r²SCAN run on tetragonal Ga4CuPd3La2 (space group P-4m2) finished: volume = 19.4 Å³/atom
PET-MAD-S 1.6 (machine-learned potential) run on tetragonal Pb5S2SeTe2 (space group I4mm) (remark: without LO-TO splitting) finished: highest zone-center phonon frequency = 216 cm-1